Simulation summary

Crystal  Symmetry  Functional  Enthalpy of formation [eV per atom]
SSeTh  Pnma, orthorhombic  r2SCAN+rVV10  -2.25
GdNaO4Ti  P4/nmm, tetragonal  PBE  -2.94
CoFeSi  Pnma, orthorhombic  PBE  -0.37
AlGaNi6  P4/mmm, tetragonal  r²SCAN  -0.35